Simulation summary

* Ge(110):H (1 H per top Ge), etch step (*Ge)(*GeH)2GeF + HCl(g) → (*Ge)(*GeH)GeClF + *GeH2 (HCl breaking the Ge-Ge chain bond), 1.36 nm² surface cell: transition-state theory on r2SCAN+rVV10 (remark: this method missed its lab check on barriers) log10 of the rate of passage through the TS in s⁻¹ per free site from the gas-phase reactant at 1 Torr and 25 °C -22.3, log10 of the rate of passage through the TS in s⁻¹ per free site from the gas-phase reactant at 1 Torr and 250 °C -11.3, log10 of the rate of passage through the TS in s⁻¹ per free site from the gas-phase reactant at 1 Torr and 600 °C -5.3, log10 of the rate constant in s⁻¹ for passage from the adsorbed state through the TS at 25 °C -18.0, log10 of the rate constant in s⁻¹ for passage from the adsorbed state through the TS at 250 °C -4.9, log10 of the rate constant in s⁻¹ for passage from the adsorbed state through the TS at 600 °C 2.1
* Si(100) 2×1 with both atoms of every dimer bearing one H, etch step (*Si)2(*SiH)SiH + H2O(g) → (*Si)2(*SiH)Si(OH) + H2(g) (H2O replacing H), 1.18 nm² surface cell: transition-state theory on ωB97M-V//r2SCAN+rVV10 with a CCSD(T) cluster correction (remark: r2SCAN+rVV10 missed its lab check on barriers) lg(r/s⁻¹) per free surface site at 25 °C, starting from the gas at a pressure of 1 Torr -24.2, lg(r/s⁻¹) per free surface site at 250 °C, starting from the gas at a pressure of 1 Torr -12.6, lg(r/s⁻¹) per free surface site at 600 °C, starting from the gas at a pressure of 1 Torr -6.3, lg(k/s⁻¹) at 25 °C, reactant already adsorbed -18.5, lg(k/s⁻¹) at 250 °C, reactant already adsorbed -5.6
* m-ZrO₂(1̄11), clean surface, etch step CH3F(g) → CH3 (on 1 O) + F (on 1 Zr) (CH3F breaking its C-F bond), 1.33 nm² surface cell: transition-state theory on HSE06-D3(BJ)//r2SCAN+rVV10 (remark: not checked against measurements) lg(r/s⁻¹) per free surface site at 25 °C, starting from the gas at a pressure of 1 Torr -16.1, lg(r/s⁻¹) per free surface site at 250 °C, starting from the gas at a pressure of 1 Torr -8.5, lg(r/s⁻¹) per free surface site at 600 °C, starting from the gas at a pressure of 1 Torr -4.2, lg(k/s⁻¹) at 25 °C, reactant already adsorbed -15.7, lg(k/s⁻¹) at 250 °C, reactant already adsorbed -3.8, lg(k/s⁻¹) at 600 °C, reactant already adsorbed 2.6
* α-cristobalite SiO2(101) with 4.9 single silanols per nm², etch step (*O)SiF3 + HF(g) → *OH + SiF4(g) (HF breaking the last Si-O back bond; once the site has reacted with 2 HF), 1.63 nm² cell: transition-state theory on rev-vdW-DF2//r2SCAN+rVV10 (remark: r2SCAN+rVV10 missed its lab check on barriers) lg(r/s⁻¹) per free surface site at 250 °C, starting from the gas at a pressure of 1 Torr -4.0, lg(r/s⁻¹) per free surface site at 600 °C, starting from the gas at a pressure of 1 Torr -1.5, lg(k/s⁻¹) at 25 °C, reactant already adsorbed -9.1, lg(k/s⁻¹) at 250 °C, reactant already adsorbed 0.1, lg(k/s⁻¹) at 600 °C, reactant already adsorbed 5.0